- non-crystalline In–Ga–Zn oxide with [In]:[Ga]:[Zn] = 1:2:1, Zn atom (bonded to 4 O; to 5 O without the defect; 2.98 Å from the defect) at interstitial H (charge -1; as a hydroxyl; nearest metals Ga at 2.3 Å, Ga at 2.3 Å, Zn at 2.8 Å, Zn at 3.0 Å and In at 3.0 Å): HSE06 on r2SCAN geometries (remark: such values missed their lab check; a learned potential made the glass; metals trap two of the electrons, and in HSE06 such forms are almost never as stable as charge +1; includes a lasting rearrangement of the glass) electric quadrupole interaction constant C_Q(⁶⁷Zn) 17.0 MHz
- (10-10) surface of β-Si3N4 bearing 4.5 NH2 and 4.5 NH per nm², after 0.8 NH2 per nm² were replaced by Cl, reaction NH2(surface) + HCl(g) → Cl(surface) + NH3(g), 1.32 nm² surface cell: rev-vdW-DF2//r2SCAN+rVV10 (remark: not checked against measurements) mean ΔE_rxn from zero up to this coverage -0.34 eV
- monoclinic hafnia, interstitial tungsten, M_tot = 1 μ_B at q = -3, M_tot = 0 μ_B at q = -4: HISS (remark: one charge is never the lowest (negative U); such values missed their lab check) E_abs for electron photoemission to the conduction band from q = -4 (vertical) 1.35 eV
- Si–C bond cleavage of Si(OH)F2–CH2SiH3, a SiC/SiCO cluster model, by two HF in aqueous solution, 3 additional explicit solvent waters, etchant standard state 1 mol/L, etchant pieces together from the start, second alternative route, associative: DLPNO-CCSD(T)/CBS//B3LYP-D4 plus ωB97M-V/SMD solvation (remark: this method missed its lab check) ΔG‡(25 °C, largest rise from reactants or any earlier minimum) 157.3 kJ/mol
- amorphous InGaO_x (In/Ga = 2/1), Ga atom (neighbours O at 1.84, 1.87, 1.89, 1.99 and 2.16 Å; nearest metal Ga at 2.86 Å), defect-free, melt-quenched sample 6: HSE06 ΔSCF on r2SCAN geometries (remark: not checked against measurements; a learned potential made the glass) Ga 2p BE shift vs. mean Ga BE of the defect-free film 0.05 eV
- 4H-silicon carbide, gallium-magnesium pair (Ga_Si–Mg_Si), 4H, charge state -1, S = 1, Si(h) and Si(k) sites, approx. C1 symmetry: DD-PBE0 on HSE06 geometries (remark: such values missed their lab check; the ground state is unsure; not corrected for spin contamination; D's sign means little) spin-spin contribution to the zero-field splitting D -1506 MHz, spin-spin ZFS parameter abs(E_SS) 461 MHz
- Si32P4O74 model of phosphosilicate glass with one phosphorus atom per eight silicon atoms, reaction Si-O + CH3OH → Si-OCH3 + H-O of one molecule with one Si-O bond, attack at the Si of one SiO4 unit, 1.62 Å bond taken as typical, leaving O shared by 2 Si with a bridging angle of 131°: transition-state theory on r2SCAN+rVV10 (remark: not checked against measurements; the glass is a bond-switching model; may be several orders of magnitude too high; no tunnelling or back reaction) decadic logarithm of the rate coefficient in s⁻¹ for a molecule in the site neighbouring the bond at 25 °C -21.5, log10 of the reaction rate per bond in s⁻¹ at 25 °C, in equilibrium with the gas at 1 bar -26.1
- second transition state in the aqueous cleavage of the Si-P bond of Si(OH)3-PH2 (a cluster model of phosphorus-doped silicon) by OH⁻, 3 further explicit waters, etchant at 1 mol/L, associative path; at this point: Si-P breaks: B3LYP-D4/C-PCM Si–P distance to the leaving group 2.834 Å, imaginary frequency magnitude 127 cm⁻¹
- amorphous GaZnO_x (Ga/Zn = 2/1), O atom (bonded to 2 Ga and 2 Zn; to 1 Ga and 2 Zn without the defect; 3.30 Å from the defect) at an O vacancy (charge 0; the missing O was bonded to 3 Ga; nearest metals Ga at 1.3 Å, Ga at 1.8 Å, Ga at 2.9 Å, Zn at 3.4 Å and Ga at 3.5 Å): HSE06 on r2SCAN geometries (remark: such values missed their lab check; a learned potential made the glass; includes a lasting rearrangement of the glass; the sign means little, as η is near 1) NQCC C_Q for ¹⁷O 1.71 MHz
- ordered Hf0.5Zr0.5O2 (Pc), magnesium-silicon pair (Mg_Hf–Si_Hf), polar orthorhombic phase, Hf and Zr in alternate (001) planes, charge -2, atom: Si with 4 O at 1.60 to 1.69 Å and 1 Zr at 2.92 Å, part of the defect: PBEsol ΔSCF on r2SCAN geometries (remark: such values missed their lab check; the frozen core may make Si's shifts 10 to 20% too large) ΔE_B(Si 2p) relative to Si_Hf (q = 0) -0.53 eV
- InGaZnO4 (P2/m), W on In's site next to interstitial O, with its cations ordered, on the In site with 6 O neighbours at a mean 2.19 Å, net spin 0 μB at charge +3 and 1 μB at charge +2, in a metastable form at charge +2: HISS (remark: one charge is never the lowest (negative U)) ΔQ in the one-dimensional configuration coordinate diagram (+3/+2) 3.07 amu^½ Å, largest single-atom relaxation between charge states +3 and +2 0.17 Å
- P63mc GaN containing 2.7×10²¹ cm⁻³ of Ti_Ga substitutional defects (6.25% of Ga sites), neutral dopant superlattice, lattice fixed at the undoped r2SCAN value, C_s site, without SOC: HSE06 on r2SCAN geometries (remark: not checked against measurements; another form is close in energy, and other methods may prefer it) theoretical majority-channel Ti d gap-level centroid, E − E_VBM 2.70 eV, theoretical bottom of the majority-spin titanium d band inside the band gap above the valence-band edge 2.56 eV, theoretical upper band edge of the in-gap Ti d level (majority spin) above the VB edge 2.84 eV, occupancy of the majority-spin Ti d-like gap state 100 %, Ti character of the majority spin in-gap Ti d level 82 %
- wurtzite gallium(III) nitride (P6_3mc), hydrogen-nitrogen pair (H_i–N_i), M_tot = 0 μ_B at q = +2, M_tot = 1 μ_B at q = +1: DD-r2SCAN (remark: a lower electronic state was found; the pair isn't bound at some charges; such barriers missed their lab check, and real ones can be far lower) classical electron capture barrier at charge +2 from the configuration coordinate diagram 1.23 eV, electron capture barrier from Marcus theory (initial charge state +2) 1.79 eV, classical barrier for hole capture at charge state +1 (configuration-coordinate diagram) 0.15 eV, hole capture barrier from Marcus theory (initial charge state +1) 0.16 eV
- free-standing (110)-cut membrane of rutile-structured GeO2 (P42/mnm) comprising 6 cationic layers, 2x1 cell, bare film, Si-doped at 1 Ge sites, cell area 36 Å², dopants in the central layers: r2SCAN+rVV10 (remark: not checked against measurements) mean change on doping in the bond vectors of cation layer 1, counted from the surface, mean of both faces 0.01 Å, mean change on doping in the bond vectors of cation layer 2, counted from the surface, mean of both faces 0.01 Å, mean change on doping in the bond vectors of cation layer 3, counted from the surface, mean of both faces 0.03 Å
- (101)-oriented α-cristobalite SiO2 with a single-silanol surface concentration of 4.9 × 10¹⁴ cm⁻², C atom (in C4H11NSi; bonded to 3 H and N) of the adsorbed product of the step O-SiMe2(NMe2)* + H → O-SiMe2(NMeCH2)* + H2 (earlier: SiMe2(NMe2)2 binds at O-H and loses NMe2 as HNMe2), surface coverage 0.61 nm⁻²: r2SCAN ΔSCF on r2SCAN+rVV10 geometries (remark: not checked against measurements; the product may have lower forms) ΔBE(C 1s) relative to C bonded to 3 H and 1 N in Me2Si(NMe2)2(g) 0.21 eV
- NbP (I41md), free-standing 1.09 nm thick (112) film, 10 atomic layers, unlike faces with the top one Nb-terminated, with 3.4 H atoms/nm² adsorbed in an ordered layer on the top face, 300 K, current along [11-1]: PBEsol + non-self-consistent spin-orbit coupling on rescaled r2SCAN geometries (remark: not checked against measurements; functionals differ widely on its moments) ballistic conductance divided by width (G_b/W) 2.49 G₀/nm, specific ballistic conductance G_b/A 0.178 ×10¹⁵ S/m², ballistic conductance per unit area relative to bulk 5.04, ratio of electrical conductivity to that of the bulk for a common constant relaxation time 3.07, ballistic conductance normalized to the clean-film value in the same crystallographic direction 1.07
- initially bare Ge(100), with buckled dimers (p(2×2)), after adsorbing 12.5 S per nm², removal of one surface atom as GeS(g), 1.28 nm² cell: r2SCAN+rVV10 (remark: not checked against measurements; a rebuilt layer, which a real surface needn't reach; an upper bound) energy required for removal at the least strongly held site found, any ligands being taken from the surface 2.67 eV
- 2H-MoS2 (P63/mmc), N on S's site next to P on S's site, 2H polytype, at the measured lattice, charge 0, C3v symmetry, local vibrational mode: the 2nd highest of 2: RPBE (remark: the structure may be metastable in r2SCAN) harmonic wavenumber 505 cm⁻¹
- 2H-aluminum nitride, native nitrogen interstitial, M_tot = 2 μ_B at q = +1, M_tot = 1 μ_B at q = 0: HISS (remark: other motions may carry the capture; such barriers missed their lab check, and real ones can be far lower) electron capture barrier from Marcus theory (initial charge state +1) 1.23 eV
- Ti substituting for Co at the Σ11 (113)[1-10] symmetric tilt grain boundary in fluorite CoSi2, 1.07 solute atoms/nm²: PBEsol (remark: not checked against measurements) segregation energy relative to the equivalent site in bulk CoSi2 (negative if bound), most stable site -1.20 eV
- bare Ni(111) substrate, ordered monolayer of the phosphonic acid C7H9O3P (R-PO(OH)2 → RPO3H* + ½ H2, R = benzyl), coverage 3.21 molecules nm⁻², 1 per surface cell: optB88-vdW on rev-vdW-DF2 geometries (remark: not checked against measurements; noisy by about 0.05 eV) work function of the bare surface 5.39 eV
- sapphire (aluminum oxide), tantalum dopant on an aluminum site, charge +1, spin 1/2, about C1 symmetry, nucleus: O with 3 Al at 1.86 to 2.04 Å and 1 Ta at 2.09 Å, 2.09 Å from the atom with the most spin: HSE06 principal component of A(¹⁷O) with the smallest absolute value 0.05 MHz, oxygen-17 hyperfine interaction tensor eigenvalue with the middle absolute value 0.92 MHz, principal component of A(¹⁷O) with the largest absolute value -14.3 MHz, core correction A_1c to the ¹⁷O Fermi-contact hyperfine coupling 2.39 MHz
- N vacancy plus H close to the interface between Si3N4 and a polar face of Al0.25Ga0.75N, depth 1.4 Å in Al0.25Ga0.75N from interface 1 between metal-polar (0001) Al0.25Ga0.75N and Si3N4: HSE06 (remark: one site in one model; not checked against measurements) binding energy E_b referenced to an isolated H atom, positive for a bound state, with the defect charge unchanged at 0 2.32 eV, binding energy E_b referenced to an isolated H atom, positive for a bound state, with the defect charge unchanged at -1 1.67 eV, E_b vs. free H atom (E_F = E_c of Al0.25Ga0.75N, > 0 if bound) 2.08 eV
- zinc-blende GaAs (F-43m), Au on Ga's site, in its lowest form at each charge: DD-r2SCAN one third of the trace of the isotropic elastic dipole tensor, Tr(P)/3, in the -2 charge state with the Fermi energy at the valence-band edge (positive if the defect expands the lattice) 2.9 eV